DFT results

cubic yttrium oxide (space group No. 206), aluminum on the yttrium site neighboring germanium on the yttrium site (Al_Y–Ge_Y), charge state -1, Y site with 6 O neighbours at 2.25–2.33 Å and Y site with 6 O neighbours at 2.28 Å
functional: r2SCAN
Bader charge of Y (one atom 4.7 Å from the defect's centre): 2.20 e
Bader charge of Y (mean over 2 atoms 4.9 Å from the defect's centre): 2.20 e
Bader charge of O (one atom 5.0 Å from the defect's centre): -1.46 e
Bader charge of O (one atom 5.4 Å from the defect's centre): -1.46 e
Bader charge of Y (one atom 5.4 Å from the defect's centre): 2.20 e

single Y atom on suspended single-layer 1H-MoTe₂ with one V_Te in the top face, as-landed position, atom supplied from below
functional: r²SCAN+rVV10
Bader charge of Y: 1.33 e
Hirshfeld moment of Y: 0.73 μB
net spin moment: 3 μB
shortest Y-Te distance: 2.88 Å
shortest Y-Mo distance: 3.60 Å

NiAl (space group Pm-3m), Y migration by the vacancy mechanism, on Al's site, paired with a vacancy of Al
functional: r2SCAN
Bader charge of Y (at the transition state): 1.46 e
magnetic moment of Y (at the transition state): 0 μB
relaxation volume (at the transition state): 14.4 Å³
shortest Y-Ni distance (at the transition state): 2.57 Å
shortest Y-Al distance (at the transition state): 2.94 Å

Y_Ru in a-Ru₄₆W₂₈N₂₆, averaged over the different sites
functional: r2SCAN
remark: a learned potential made the glass
Bader charge of Y: 1.60 e
Bader volume of Y: 12.3 Å³
magnetic moment of Y: 0 μB
distance from Y to its nearest atom: 2.20 Å

Y_Zr in a-ZrB₂, averaged over the different sites
functional: r2SCAN
remark: a learned potential made the glass
Bader charge of Y: 1.56 e
Bader volume of Y: 13.6 Å³
magnetic moment of Y: 0 μB
distance from Y to its nearest atom: 2.51 Å